compound, symmetry, case, functional, remark, result, observed
In2AlPAs2, I-4m2, -, r2SCAN, -, theoretical widest band gap in the vicinity of the Fermi level 1.119 eV; theoretical energy separation between the highest filled and lowest empty states 1.119 eV, -
černýite (CCdTS), -, "bismuth substituting for cadmium (Bi_Cd), 1 out of 4", HLE17, -, theoretical widest band gap in the vicinity of the Fermi level 0.691 eV; theoretical energy separation between the highest filled and lowest empty states 0.000 eV, "undoped Cu2CdSnS4 (tetragonal, I-42m): band gap = 1.39 eV"
Hf3Ge2, P4/mbm, "tin substituting for hafnium (Sn_Hf) (4-fold site), 1 out of 18", PBEsol, -, average DOS within approximately ±0.4 eV of the Fermi level 0.545 states/eV per atom, -
NbTi5C6, P2/m, "neutral vacancy on the carbon sublattice (V_C) (site 2 of 4), 24-atom cell, chemical potentials of the pure elements", TM, doubtful: it includes the strain energy of another functional's geometry, ΔE_f 1.10 eV, -
Fr2NaTlCl6, Fm-3m, -, HSE06, -, theoretical energy separation between the highest filled and lowest empty states 3.201 eV, -
Nb6Mo5Pt, Immm, "(001) face, 20.3 Å slab", HSE12, -, theoretical VBM–CBM gap 0.00 eV, -
TaMoW2Se8, Pmm2, -, GFN1-xTB (tight binding), -, average DOS within approximately ±0.4 eV of the Fermi level 0.362 states/eV per atom; Voigt–Reuss–Hill shear modulus 31.97 GPa; isotropic Young's modulus in the Voigt–Reuss–Hill (VRH) scheme 79.84 GPa; highest phonon frequency at q = 0 for the cell used in the calculation 300.7 1/cm; mixing energy relative to TaW3Se8 and TaMo3Se8 in the Pmm2 structure 6.665 meV/atom; Hill-averaged Poisson ratio 0.249, -
Nb2W2Mo3, C2/m, "(001) surface, 7.0 Å film", r2SCAN, -, WF 3.81 eV, -